Relaxed structures from a DFT study of these cases:
- interstitial N in Ni2Al3 (P-3m1)
- a neutral Al vacancy in Ni2Al3 (P-3m1); the lowest of the inequivalent Al sites
- N trapped at a vacancy of Al in Ni2Al3 (P-3m1); the lowest of the inequivalent Al sites
- a neutral Ni vacancy in Ni2Al3 (P-3m1)
- N trapped at a vacancy of Ni in Ni2Al3 (P-3m1)
- N migration by the interstitial mechanism in Ni2Al3 (P-3m1)

They can include metastable forms, forms that only their symmetry keeps from distorting, and reference structures, such as a clean host or a free molecule. Many lattices were held, and may come from another functional. Learned potentials proposed many of the starting structures, and made any amorphous part.

A supercell (54 Al, 1 N and 36 Ni atoms), relaxed in r2SCAN:
91
Lattice="-6.0015 3.465 -9.7319 -6.0015 -3.465 9.7319 0 6.93 9.7319" pbc="T T T"
Al -5.982 3.488 -4.73
Ni -8.011 2.296 -4.152
Ni -4.013 2.288 -4.133
Ni -6.09 5.806 -4.081
Al -10 1.14 -3.173
Al -6.006 1.126 -3.152
Al -2.005 1.152 -3.155
Al -4.005 4.645 -3.197
Al -8.042 4.61 -3.143
Al -5.987 8.088 -3.144
Al -7.991 2.313 -1.726
Al -3.998 2.33 -1.717
Al -5.988 5.768 -1.691
Ni -10.01 1.165 -0.744
Ni -5.976 1.158 -0.734
Ni -2.005 1.158 -0.717
Ni -8 4.615 -0.706
Ni -3.999 4.627 -0.71
Ni -5.992 8.096 -0.702
Al -5.992 3.469 -0.011
Al -2.01 3.47 -0.017
Al -7.998 6.929 0.015
Al -4.003 6.942 0.016
Ni -7.97 2.261 0.701
Ni -3.991 2.308 0.717
Ni -6.004 5.781 0.722
Al -10.017 1.201 1.641
Al -5.943 1.195 1.688
Al -1.974 1.159 1.712
Al -7.981 4.608 1.718
Al -4.004 4.62 1.714
Al -6.005 8.093 1.712
Ni -7.916 -0.068 2.347
N -10.098 2.11 3.247
Al -8.168 2.316 3.175
Al -3.984 2.296 3.158
Al -6.002 5.794 3.16
Al -3.993 9.146 3.186
Ni -6.088 1.126 4.119
Ni -1.939 1.159 4.154
Ni -8.005 4.6 4.166
Ni -4.004 4.619 4.154
Ni -5.982 8.131 4.152
Al -10.035 3.311 4.756
Al -5.994 3.459 4.824
Al -8.07 0.035 4.939
Al -4.001 0.009 4.85
Al -2.022 3.477 4.855
Al -7.994 6.924 4.858
Al -3.996 6.915 4.889
Ni -6.002 -1.16 5.582
Ni -7.945 2.348 5.632
Ni -4.009 2.306 5.575
Ni -10.001 5.741 5.563
Ni -6.005 5.767 5.576
Ni -1.998 5.781 5.592
Al -5.989 1.146 6.569
Al -8.012 4.625 6.577
Al -4.003 4.622 6.575
Al -6.011 -1.157 7.997
Al -8.014 2.3 8.028
Al -4.012 2.314 8.025
Al -10.008 5.774 8.026
Al -5.982 5.762 8.016
Al -2.001 5.784 8.025
Ni -6.005 1.152 9.014
Ni -8.001 4.607 9.001
Ni -3.996 4.613 9.016
Al -7.983 6.925 9.595
Al -6 -3.458 9.727
Al -3.996 0.001 9.702
Al -5.99 3.461 9.726
Al -3.991 6.924 9.729
Ni -6.032 -1.145 10.399
Ni -7.998 2.31 10.446
Ni -3.993 2.293 10.449
Ni -6.016 5.785 10.446
Ni -1.988 5.777 10.444
Ni -9.956 5.829 10.509
Al -6.016 1.177 11.439
Al -7.965 4.533 11.414
Al -3.977 4.608 11.435
Al -5.976 -1.088 12.884
Al -8.008 2.313 12.901
Al -3.999 2.299 12.888
Al -5.922 5.735 12.898
Al -1.989 5.787 12.892
Ni -6.024 1.167 13.911
Ni -3.989 4.618 13.871
Ni -7.995 4.675 13.867
Al -5.999 3.466 14.603

A supercell (54 Al, 1 N and 36 Ni atoms), relaxed in r2SCAN:
91
Lattice="-6.0015 3.465 -9.7319 -6.0015 -3.465 9.7319 0 6.93 9.7319" pbc="T T T"
Al -6.05 3.452 -4.786
Ni -8.022 2.305 -4.152
Ni -4.006 2.296 -4.138
Ni -6.025 5.789 -4.119
Al -6.011 1.139 -3.157
Al -10.011 1.161 -3.171
Al -2 1.174 -3.159
Al -8.023 4.642 -3.147
Al -3.975 4.606 -3.087
Al -6.03 8.093 -3.147
Al -7.996 2.321 -1.735
Al -3.997 2.297 -1.701
Al -6.011 5.782 -1.702
Ni -9.992 1.15 -0.745
Ni -5.996 1.157 -0.722
Ni -1.989 1.154 -0.714
Ni -8 4.629 -0.716
Ni -3.993 4.616 -0.702
Ni -6.007 8.081 -0.716
Al -5.987 3.473 -0.011
Al -4 6.915 -0.011
Ni -7.972 2.337 0.663
Ni -3.988 2.308 0.714
Ni -6.003 5.777 0.721
Al -10 1.156 1.605
Al -2.006 1.145 1.71
Al -5.958 1.15 1.699
Al -8.009 4.601 1.711
Al -4 4.62 1.715
Al -5.988 8.101 1.711
N -9.009 0.581 3.071
Al -7.944 2.241 3.122
Al -3.987 2.316 3.158
Al -0.069 2.351 3.169
Al -6.009 5.78 3.15
Ni -8.014 4.592 4.142
Ni -5.984 8.11 4.143
Ni -5.966 1.17 4.162
Ni -2.012 1.158 4.155
Ni -4.003 4.621 4.152
Ni -10.194 1.266 4.344
Al -8.037 0.02 4.707
Al -7.994 6.926 4.849
Al -4.003 -0.003 4.869
Al -10.015 3.514 4.945
Al -6 3.468 4.872
Al -2.012 3.472 4.9
Al -4.003 6.928 4.872
Ni -6.024 -1.141 5.561
Ni -7.992 2.323 5.594
Ni -4.011 2.311 5.587
Ni -10.008 5.795 5.58
Ni -5.999 5.774 5.575
Ni -2.005 5.785 5.587
Al -6.017 1.147 6.574
Al -7.994 4.637 6.575
Al -3.994 4.617 6.579
Al -5.998 -1.156 8.018
Al -7.988 2.315 8.032
Al -4.006 2.318 8.023
Al -10.009 5.767 7.997
Al -5.989 5.769 8.018
Al -2.008 5.777 8.022
Ni -5.995 1.147 9.018
Ni -8 4.616 9.01
Ni -4.004 4.623 9.02
Al -7.991 -0.006 9.74
Al -3.989 0.005 9.711
Al -5.996 3.461 9.731
Al -2.001 3.467 9.732
Al -12 6.919 9.713
Al -7.991 6.924 9.687
Al -3.994 6.929 9.731
Ni -7.993 2.302 10.447
Ni -3.998 2.307 10.445
Ni -10.01 5.736 10.395
Ni -6 5.776 10.445
Ni -1.995 5.776 10.445
Ni -5.98 -1.166 10.468
Al -5.994 1.166 11.442
Al -7.975 4.586 11.431
Al -3.992 4.617 11.44
Al -8 2.296 12.89
Al -4.001 2.31 12.886
Al -9.914 5.76 12.855
Al -5.983 5.765 12.878
Al -1.999 5.777 12.886
Ni -6.009 1.165 13.887
Ni -7.996 4.583 13.894
Ni -3.993 4.617 13.873
Al -5.999 3.47 14.601

A supercell (54 Al, 1 N and 36 Ni atoms), relaxed in r2SCAN:
91
Lattice="-6.0015 3.465 -9.7319 -6.0015 -3.465 9.7319 0 6.93 9.7319" pbc="T T T"
Al -5.978 3.478 -4.912
Ni -3.986 2.335 -4.172
Ni -5.971 5.775 -4.173
Ni -7.985 2.319 -4.15
Al -9.999 1.156 -3.166
Al -2.002 1.156 -3.16
Al -3.982 4.631 -3.178
Al -6 8.082 -3.16
Al -6.005 1.182 -3.146
Al -7.979 4.603 -3.146
Al -8.019 2.301 -1.687
Al -4.021 2.328 -1.719
Al -5.995 5.748 -1.719
Ni -10.031 1.138 -0.761
Ni -6.028 1.156 -0.693
Ni -2.031 1.161 -0.738
Ni -8.015 4.595 -0.692
Ni -4.015 4.611 -0.715
Ni -6.01 8.055 -0.737
Al -6.023 3.453 0.047
Al -2.021 3.471 -0.009
Al -4.004 6.909 -0.009
Ni -4.002 2.31 0.712
Ni -6 5.774 0.712
Ni -8.039 2.285 0.792
Al -10.349 0.953 1.59
Al -5.911 1.116 1.722
Al -2.024 1.127 1.696
Al -3.994 4.623 1.713
Al -7.989 4.72 1.724
Al -6.035 8.078 1.696
N -9.025 1.772 2.434
Al -0.091 2.35 3.144
Al -4.009 9.143 3.145
Al -3.976 2.337 3.171
Al -5.963 5.782 3.172
Al -7.654 2.509 3.278
Ni -9.96 1.176 4.076
Ni -5.937 1.17 4.184
Ni -1.997 1.155 4.155
Ni -3.984 4.629 4.161
Ni -7.953 4.669 4.185
Ni -5.999 8.088 4.156
Al -7.963 0.017 4.901
Al -3.978 -0.006 4.876
Al -9.966 3.49 4.899
Al -1.993 3.467 4.894
Al -3.994 6.935 4.894
Al -7.995 6.952 4.877
Al -5.939 3.501 5.023
Ni -5.987 -1.157 5.577
Ni -7.97 2.327 5.628
Ni -3.969 2.304 5.604
Ni -9.995 5.787 5.577
Ni -5.989 5.805 5.605
Ni -1.992 5.779 5.577
Al -5.98 1.149 6.598
Al -7.995 4.64 6.598
Al -3.979 4.632 6.591
Al -6.019 -1.15 8.002
Al -8.002 2.309 8.033
Al -3.997 2.308 8.027
Al -10.005 5.755 8.002
Al -5.999 5.778 8.027
Al -2.019 5.763 8.008
Ni -6.013 1.156 9.023
Ni -8.005 4.608 9.022
Ni -4.006 4.615 9.022
Al -0.06 6.895 9.575
Al -4.038 -0.018 9.701
Al -6 3.465 9.738
Al -2.003 3.461 9.705
Al -8.034 6.906 9.699
Al -4.006 6.928 9.705
Ni -6.066 -1.172 10.414
Ni -10.045 5.728 10.415
Ni -2.015 5.766 10.438
Ni -8.003 2.309 10.451
Ni -3.996 2.295 10.453
Ni -6.012 5.785 10.453
Al -5.998 1.158 11.437
Al -7.997 4.619 11.437
Al -4.003 4.618 11.443
Al -7.996 2.312 12.888
Al -4.003 2.31 12.895
Al -6.001 5.771 12.895
Al -2.003 5.772 12.886
Ni -5.988 1.145 13.878
Ni -8.003 4.636 13.878
Ni -3.997 4.621 13.88
Al -5.999 3.465 14.594

A supercell (54 Al, 1 N and 36 Ni atoms), relaxed in r2SCAN:
91
Lattice="-6.0015 3.465 -9.7319 -6.0015 -3.465 9.7319 0 6.93 9.7319" pbc="T T T"
Al -5.981 3.484 -4.91
Ni -3.991 2.337 -4.168
Ni -5.974 5.783 -4.176
Ni -7.987 2.323 -4.148
Al -9.999 1.156 -3.165
Al -2.005 1.157 -3.159
Al -3.987 4.638 -3.179
Al -5.996 8.083 -3.16
Al -6.006 1.184 -3.145
Al -7.982 4.609 -3.146
Al -8.023 2.308 -1.685
Al -4.022 2.33 -1.72
Al -5.999 5.754 -1.718
Ni -10.029 1.141 -0.755
Ni -6.029 1.162 -0.695
Ni -2.034 1.16 -0.738
Ni -8.02 4.602 -0.689
Ni -4.017 4.615 -0.716
Ni -6.006 8.063 -0.734
Al -6.026 3.458 0.045
Al -2.025 3.473 -0.012
Al -4.003 6.915 -0.007
Ni -4.007 2.312 0.711
Ni -5.999 5.78 0.711
Ni -8.028 2.277 0.786
Al -10.319 0.967 1.598
Al -5.927 1.12 1.719
Al -2.027 1.13 1.696
Al -3.997 4.624 1.713
Al -7.99 4.721 1.728
Al -6.031 8.083 1.699
N -9.192 2.062 2.435
Al -0.092 2.351 3.14
Al -4.006 9.16 3.149
Al -3.982 2.336 3.169
Al -5.964 5.786 3.171
Al -7.679 2.49 3.269
Ni -9.959 1.162 4.081
Ni -5.952 1.166 4.177
Ni -2.004 1.156 4.156
Ni -3.987 4.632 4.16
Ni -7.943 4.677 4.189
Ni -5.998 8.093 4.156
Al -7.97 0.013 4.899
Al -3.984 -0.005 4.875
Al -9.964 3.488 4.865
Al -1.998 3.468 4.893
Al -3.994 6.939 4.895
Al -7.994 6.956 4.879
Al -5.946 3.501 5.009
Ni -5.99 -1.157 5.579
Ni -7.975 2.327 5.623
Ni -3.978 2.305 5.601
Ni -9.993 5.785 5.574
Ni -5.987 5.808 5.606
Ni -1.991 5.776 5.577
Al -5.985 1.15 6.595
Al -7.997 4.637 6.596
Al -3.983 4.633 6.59
Al -6.017 -1.15 8.003
Al -8.002 2.309 8.033
Al -3.999 2.306 8.028
Al -10.004 5.76 8.004
Al -6 5.781 8.027
Al -2.018 5.767 8.009
Ni -6.012 1.153 9.025
Ni -8.004 4.611 9.021
Ni -4.005 4.614 9.022
Al -0.057 6.901 9.59
Al -4.038 -0.02 9.733
Al -6.001 3.465 9.735
Al -2.002 3.465 9.707
Al -8.028 6.91 9.702
Al -4.01 6.93 9.704
Ni -6.078 -1.175 10.411
Ni -10.035 5.739 10.422
Ni -2.016 5.77 10.439
Ni -8.005 2.31 10.45
Ni -3.998 2.301 10.453
Ni -6.01 5.782 10.452
Al -6.002 1.16 11.438
Al -7.996 4.619 11.438
Al -4.004 4.621 11.443
Al -7.998 2.314 12.888
Al -4.002 2.314 12.893
Al -6.001 5.77 12.894
Al -2.004 5.775 12.887
Ni -5.993 1.149 13.879
Ni -8.002 4.632 13.88
Ni -3.997 4.624 13.881
Al -5.999 3.466 14.596

A supercell (54 Al, 1 N and 36 Ni atoms), relaxed in r2SCAN:
91
Lattice="-6.0015 3.465 -9.7319 -6.0015 -3.465 9.7319 0 6.93 9.7319" pbc="T T T"
Al -6.027 3.439 -4.844
Ni -4.002 2.325 -4.156
Ni -5.973 5.791 -4.17
Ni -8.013 2.317 -4.146
Al -6.006 1.16 -3.152
Al -1.999 1.155 -3.167
Al -7.993 4.625 -3.155
Al -10.006 1.168 -3.148
Al -3.961 4.59 -3.124
Al -6.007 8.134 -3.124
Al -8.008 2.316 -1.705
Al -4.007 2.304 -1.713
Al -5.993 5.78 -1.719
Ni -2.011 1.148 -0.74
Ni -10.007 1.16 -0.72
Ni -6.01 1.163 -0.712
Ni -8.005 4.618 -0.71
Ni -4.005 4.62 -0.709
Ni -6.003 8.082 -0.709
Al -8.001 0.002 -0.005
Al -6.01 3.471 0.002
Al -2.012 3.461 -0.005
Al -8.001 6.919 0.003
Ni -8.011 2.31 0.735
Ni -4.02 2.311 0.705
Ni -5.998 5.777 0.713
Al -9.993 1.134 1.68
Al -5.999 1.148 1.712
Al -2.144 1.072 1.655
Al -7.995 4.624 1.724
Al -4 4.623 1.71
Al -5.997 8.084 1.71
Al -0.251 2.165 2.974
Al -7.966 2.335 3.175
Al -4.019 2.323 3.156
Al -9.963 5.793 3.175
Al -5.988 5.783 3.156
N -10.95 2.917 3.941
Ni -2.029 1.138 4.14
Ni -3.996 4.631 4.149
Ni -5.989 8.084 4.149
Ni -10.031 1.179 4.153
Ni -6 1.156 4.154
Ni -7.949 4.651 4.177
Al -8.006 0.009 4.852
Al -4.011 -0.006 4.862
Al -5.976 3.472 4.875
Al -2.035 3.455 4.888
Al -7.982 6.949 4.876
Al -3.985 6.939 4.863
Al -9.829 3.565 5.181
Ni -6.002 -1.156 5.574
Ni -7.945 2.301 5.608
Ni -4 2.297 5.586
Ni -9.981 5.828 5.608
Ni -5.973 5.791 5.59
Ni -1.988 5.766 5.575
Al -5.992 1.145 6.584
Al -3.998 4.612 6.58
Al -7.904 4.676 6.617
Al -6.007 -1.159 8.003
Al -7.989 2.32 8.028
Al -3.998 2.302 8.027
Al -9.987 5.78 8.027
Al -5.966 5.795 8.036
Al -2.008 5.771 8.019
Ni -5.999 1.148 9.012
Ni -7.991 4.626 9.027
Ni -3.997 4.609 9.02
Al -4.01 -0.006 9.743
Al -10 3.466 9.727
Al -5.999 3.465 9.728
Al -4.016 6.921 9.695
Al -0.009 6.922 9.727
Ni -6.032 -1.173 10.402
Ni -8.004 2.313 10.442
Ni -10.001 5.772 10.442
Ni -6.003 5.774 10.449
Ni -2.008 5.758 10.437
Ni -4.005 2.301 10.467
Al -6.015 1.174 11.412
Al -8.002 4.62 11.449
Al -4.005 4.626 11.444
Al -7.994 2.301 12.884
Al -10.006 5.786 12.885
Al -6.004 5.773 12.885
Al -1.998 5.752 12.888
Ni -5.995 1.117 13.885
Ni -7.997 4.623 13.881
Ni -3.999 4.621 13.886
Al -5.996 3.456 14.583

A supercell (54 Al, 1 N and 36 Ni atoms), relaxed in r2SCAN:
91
Lattice="-6.0015 3.465 -9.7319 -6.0015 -3.465 9.7319 0 6.93 9.7319" pbc="T T T"
Ni -6.085 3.416 -7.383
Al -5.923 3.51 -4.808
Ni -8.009 2.305 -4.152
Ni -3.987 2.276 -4.123
Ni -6.023 5.803 -4.123
Al -10.024 1.143 -3.175
Al -6.003 1.159 -3.16
Al -1.99 1.175 -3.163
Al -7.999 4.616 -3.16
Al -3.994 4.623 -3.151
Al -5.979 8.083 -3.163
Al -7.999 2.311 -1.741
Al -3.999 2.325 -1.711
Al -5.987 5.768 -1.711
Ni -9.988 1.163 -0.713
Ni -5.996 1.16 -0.729
Ni -2.008 1.166 -0.733
Ni -7.994 4.621 -0.729
Ni -3.992 4.625 -0.696
Ni -5.996 8.072 -0.733
Al -7.999 0.008 0.004
Al -9.994 3.462 0.004
Al -5.986 3.473 -0.017
Ni -7.959 2.335 0.65
Ni -3.999 2.307 0.712
Ni -6.003 5.777 0.712
Al -5.952 1.128 1.684
Al -2.1 1.149 1.675
Al -3.995 4.623 1.721
Al -8.001 4.675 1.684
Al -6.056 8.001 1.675
Al -9.938 1.192 1.754
Al -7.761 2.449 3.063
Al -3.996 2.312 3.168
Al -0.138 2.337 3.164
Al -5.996 5.778 3.168
Al -4.046 9.107 3.164
N -9.337 1.539 3.51
Ni -1.963 1.109 4.133
Ni -6.023 8.14 4.133
Ni -6.013 1.16 4.165
Ni -8.003 4.607 4.165
Ni -3.986 4.628 4.158
Al -8.263 0.23 4.637
Al -9.934 3.123 4.637
Al -4.01 -0.004 4.874
Al -5.954 3.492 4.875
Al -2.011 3.466 4.895
Al -8.009 6.924 4.874
Al -4.005 6.92 4.894
Ni -6.035 -1.143 5.566
Ni -3.993 2.302 5.587
Ni -10.008 5.739 5.566
Ni -6.004 5.785 5.587
Ni -1.991 5.78 5.57
Ni -7.877 2.382 5.688
Al -6.003 1.113 6.582
Al -8.038 4.639 6.582
Al -3.993 4.624 6.581
Al -5.996 -1.153 8.028
Al -3.997 2.299 8.016
Al -9.997 5.778 8.028
Al -6.009 5.783 8.016
Al -2.001 5.774 8.005
Al -8.015 2.302 8.056
Ni -5.998 1.147 9.025
Ni -8.007 4.626 9.025
Ni -4.004 4.618 9.007
Al -6.003 3.464 9.74
Al -2.009 3.464 9.694
Al -4.006 6.922 9.694
Al -7.989 -0.002 9.753
Al -9.998 3.476 9.753
Ni -4.006 2.306 10.435
Ni -6.007 5.772 10.435
Ni -1.985 5.783 10.442
Ni -5.982 -1.218 10.5
Ni -7.992 2.315 10.465
Ni -10.047 5.823 10.5
Al -5.99 1.152 11.444
Al -7.998 4.63 11.444
Al -4.023 4.607 11.427
Al -7.985 2.319 12.896
Al -3.994 2.291 12.889
Al -2.082 5.727 12.9
Al -6.014 5.79 12.889
Ni -5.938 1.084 13.881
Ni -4.016 4.611 13.863
Ni -8.032 4.71 13.881
Al -6.013 3.458 14.585
Al -6.012 3.458 19.334

A supercell (54 Al, 1 N and 36 Ni atoms), relaxed in r2SCAN:
91
Lattice="-6.0015 3.465 -9.7319 -6.0015 -3.465 9.7319 0 6.93 9.7319" pbc="T T T"
Al -5.988 3.472 -4.737
Ni -8.015 2.296 -4.155
Ni -4 2.29 -4.143
Ni -6.045 5.825 -4.085
Al -10.002 1.133 -3.18
Al -4 4.549 -3.211
Al -8.036 4.615 -3.156
Al -6.003 1.128 -3.145
Al -1.997 1.128 -3.145
Al -7.992 2.305 -1.734
Al -3.999 2.306 -1.704
Al -6.041 5.745 -1.681
Ni -10.001 1.159 -0.754
Ni -5.99 1.151 -0.709
Ni -2.009 1.151 -0.708
Ni -7.999 4.62 -0.72
Ni -4 4.661 -0.732
Ni -5.966 8.074 -0.721
Al -3.999 0 0.005
Al -5.983 3.469 -0.011
Al -2.017 3.469 -0.012
Al -8.001 6.934 0.008
Al -3.999 6.939 0.077
Ni -7.976 2.319 0.668
Ni -4 2.304 0.726
Ni -6.01 5.776 0.729
Al -10.002 1.186 1.598
Al -6.033 1.165 1.715
Al -1.967 1.165 1.715
Al -7.99 4.623 1.707
Al -4 4.613 1.713
Al -6.03 8.09 1.708
Al -11.919 2.329 3.137
Al -8.083 2.33 3.137
Al -4 2.297 3.152
Al -5.994 5.794 3.159
Al -4 9.101 3.169
N -10.001 1.952 3.274
Ni -6.073 1.153 4.146
Ni -1.927 1.153 4.146
Ni -7.993 4.605 4.153
Ni -4.001 4.623 4.153
Ni -5.988 8.115 4.159
Al -10.001 3.307 4.661
Al -4 0.006 4.849
Al -5.986 3.467 4.84
Al -2.015 3.467 4.84
Al -8.005 6.924 4.853
Al -4 6.909 4.904
Al -8.014 0.007 4.994
Ni -5.987 -1.169 5.577
Ni -4.001 2.3 5.566
Ni -7.957 2.36 5.648
Ni -10.002 5.679 5.584
Ni -6.004 5.771 5.582
Ni -1.996 5.772 5.582
Al -5.967 1.149 6.577
Al -4 4.616 6.578
Al -7.942 4.663 6.571
Al -0.059 4.663 6.571
Ni -10.003 3.428 7.186
Al -6.009 -1.161 7.998
Al -4 2.325 8.026
Al -10.002 5.815 8.043
Al -5.984 5.772 8.035
Al -2.015 5.772 8.035
Al -7.96 2.28 8.051
Ni -6.002 1.154 9.012
Ni -8.034 4.61 9.011
Ni -4 4.618 9.026
Al -4 0.007 9.696
Al -6 3.468 9.74
Al -7.989 6.931 9.713
Al -0.009 6.931 9.714
Ni -6.025 -1.146 10.4
Ni -3.999 2.295 10.448
Ni -7.991 2.311 10.461
Ni -10.001 5.819 10.507
Ni -5.997 5.779 10.455
Ni -2.001 5.779 10.455
Al -6.011 1.158 11.439
Al -7.97 4.625 11.44
Al -3.999 4.608 11.448
Al -8.008 2.329 12.891
Al -3.999 2.303 12.887
Al -6.009 5.779 12.894
Al -1.99 5.779 12.895
Ni -6.008 1.14 13.885
Ni -8.013 4.65 13.891
Ni -4 4.616 13.873
Al -5.996 3.459 14.584

A supercell (54 Al, 1 N and 36 Ni atoms), relaxed in r2SCAN:
91
Lattice="-6.0015 3.465 -9.7319 -6.0015 -3.465 9.7319 0 6.93 9.7319" pbc="T T T"
Al -6.002 3.47 -4.655
Ni -8.021 2.303 -4.161
Ni -4 2.257 -4.101
Ni -6.026 5.821 -4.088
Al -10.002 1.151 -3.209
Al -4.001 4.561 -3.199
Al -7.982 2.314 -1.747
Al -4 2.307 -1.692
Al -6.056 5.738 -1.676
Ni -10.001 1.16 -0.846
Ni -5.991 1.149 -0.708
Ni -2.008 1.148 -0.708
Ni -8.001 4.626 -0.713
Ni -4 4.656 -0.72
Ni -5.964 8.059 -0.727
Al -4 0 0.02
Al -5.986 3.466 -0.007
Al -2.014 3.467 -0.007
Al -7.997 6.934 0.041
Al -4 6.919 0.106
Ni -7.996 2.316 0.662
Ni -4 2.298 0.731
Ni -6.015 5.771 0.742
Al -10.002 1.177 1.403
Al -6.059 1.178 1.72
Al -1.942 1.178 1.719
Al -8.014 4.557 1.72
Al -4 4.607 1.721
Al -5.958 8.133 1.729
Al -4 2.291 3.149
Al -6.021 5.792 3.149
Al -10.001 -0.843 3.208
N -10.003 1.195 3.216
Al -11.787 2.163 3.177
Al -8.218 2.161 3.179
Ni -6.081 1.147 4.149
Ni -1.921 1.147 4.149
Ni -8.035 4.56 4.133
Ni -4.001 4.624 4.15
Ni -5.965 8.159 4.156
Al -4.001 0.012 4.833
Al -5.999 3.463 4.815
Al -2.002 3.464 4.815
Al -7.994 6.924 4.831
Al -4 6.931 4.81
Al -10.002 3.43 4.884
Al -8.001 0.005 5.079
Ni -5.981 -1.162 5.57
Ni -4 2.305 5.557
Ni -7.976 2.357 5.645
Ni -10.002 5.746 5.582
Ni -6.003 5.775 5.564
Ni -1.998 5.775 5.564
Al -5.954 1.171 6.579
Al -2.047 1.171 6.58
Al -4 4.623 6.562
Al -7.944 4.664 6.562
Al -0.057 4.665 6.562
Al -6.002 8.037 6.587
Al -1.998 8.037 6.587
Ni -10.002 3.438 7.32
Al -6.019 -1.15 7.984
Al -4 2.344 8.029
Al -10.001 5.822 8.012
Al -5.984 5.755 8.033
Al -2.017 5.755 8.033
Al -7.946 2.273 8.056
Ni -6 1.16 9.019
Ni -8.037 4.594 9.005
Ni -4 4.622 9.024
Al -4 0.015 9.66
Al -7.989 6.92 9.67
Al -6.005 3.469 9.772
Ni -6.007 -1.148 10.393
Ni -4 2.299 10.444
Ni -10.001 5.787 10.431
Ni -7.987 2.306 10.474
Ni -6.005 5.779 10.451
Ni -1.993 5.78 10.452
Al -4 4.615 11.446
Al -5.989 1.095 11.451
Al -8.043 4.667 11.461
Al -7.981 2.327 12.881
Al -4 2.301 12.879
Al -6.027 5.783 12.886
Al -1.973 5.783 12.887
Ni -5.968 1.096 13.865
Ni -4 4.624 13.859
Ni -8.036 4.695 13.888
Al -6.008 3.459 14.562
Al -6.012 3.456 19.403

A supercell (53 Al, 1 N and 36 Ni atoms), relaxed in r2SCAN:
90
Lattice="-6.0015 3.465 -9.7319 -6.0015 -3.465 9.7319 0 6.93 9.7319" pbc="T T T"
Al -5.971 3.455 -9.658
Al -5.947 3.431 -4.886
Ni -7.987 2.32 -4.156
Ni -5.993 5.748 -4.147
Al -9.98 1.167 -3.161
Al -8.002 4.621 -3.155
Al -6.015 8.072 -3.154
Al -8.038 2.339 -1.696
Al -4.037 2.283 -1.736
Al -6.02 5.784 -1.705
Ni -10.014 1.161 -0.717
Ni -6.043 1.186 -0.723
Ni -8.006 4.623 -0.708
Ni -3.994 4.584 -0.741
Ni -6.022 8.111 -0.723
Ni -1.87 1.251 -0.58
Al -10.008 3.466 0.022
Al -6.011 3.472 0.032
Al -4.01 6.928 -0.027
Al -1.992 3.507 0.085
Ni -8.006 2.306 0.726
Ni -4.01 2.319 0.726
Ni -5.999 5.78 0.712
Al -9.992 1.144 1.73
Al -5.982 1.148 1.703
Al -8.016 4.618 1.72
Al -4.004 4.638 1.71
Al -5.97 8.088 1.722
Al -2.02 1.144 1.759
Al -7.99 2.292 3.16
Al -4.011 2.324 3.164
Al -5.995 5.773 3.156
Ni -6.016 1.147 4.154
Ni -1.995 1.149 4.166
Ni -9.982 1.155 4.174
Ni -7.996 4.619 4.153
Ni -4.002 4.635 4.153
Ni -5.998 8.069 4.169
Al -8.02 6.923 4.84
Al -3.997 0.002 4.858
Al -10.002 3.477 4.85
Al -6.005 3.464 4.869
Al -1.994 3.459 4.859
Al -3.958 7.017 4.911
Al -8.066 -0.102 4.984
Ni -5.984 -1.133 5.548
Ni -2.008 5.743 5.536
Ni -8.007 2.281 5.577
Ni -3.999 2.307 5.579
Ni -10.007 5.779 5.578
Ni -5.978 5.797 5.582
Ni -7.948 -2.283 6.561
Al -10.005 1.232 6.586
Al -5.99 1.159 6.571
Al -8.013 4.616 6.569
Al -4.012 4.582 6.569
Al -6.143 8.036 6.589
N -3.08 7.544 7.873
Al -6.021 -1.165 7.978
Al -7.978 2.315 8.023
Al -4.003 2.297 8.027
Al -6.021 5.737 8.015
Al -10.01 5.784 8.02
Al -2.071 5.835 7.966
Ni -6.001 1.15 9.012
Ni -8.011 4.615 9.014
Ni -4.004 4.586 9.022
Al -3.993 6.943 9.573
Al -6.004 3.466 9.745
Al -2.002 3.472 9.741
Al -8.009 6.93 9.724
Ni -8.003 2.328 10.445
Ni -5.988 5.791 10.421
Ni -2 5.774 10.44
Ni -5.99 -1.152 10.463
Ni -4.003 2.316 10.457
Ni -9.99 5.773 10.454
Al -5.983 1.155 11.449
Al -8.014 4.634 11.439
Al -3.997 4.648 11.434
Al -5.994 -1.152 12.895
Al -7.995 2.314 12.869
Al -4.014 2.328 12.891
Al -6.01 5.778 12.87
Al -1.992 5.764 12.888
Al -9.979 5.769 12.962
Ni -5.998 1.169 13.888
Ni -7.959 4.601 13.857
Ni -4.012 4.622 13.876
Al -6.026 3.485 14.725
